formula	symmetry	theory	remark	elastic stiffness c44 [GPa]	Poisson's ratio (Hill)	polycrystalline longitudinal sound velocity [km s⁻¹]	polycrystalline transverse sound velocity [km s⁻¹]	θ_D from the mean sound velocity [K]
La3Ga2	No. 139	MACE-MPA-0 (machine-learned potential)	doubtful: it relaxed to a cell whose proportions differ from the given one's by over 8%	24.94	0.320	3.217	1.655	179.8
Hf4GaGeC2	No. 187	PET-OMat-S (machine-learned potential)	-	103.7	0.231	4.800	2.839	369.9
CaLiAs	No. 139	HSE06	-	12.00	0.262	5.007	2.846	336.6
MgCu2GeTe4	No. 121	vdW-DF-cx	-	23.22	0.341	3.748	1.843	200.1